First-principles data

Q: What does GGA-PBEsol give for ThAgLiRb₂O₄ (Cm) (remark: doubtful: the cell and its end members may not have kept one structure)?
A: The energy of mixing from Rb2Li2ThO4 and Rb2Ag2ThO4 in the C2/m structure is 15.74 meV/atom.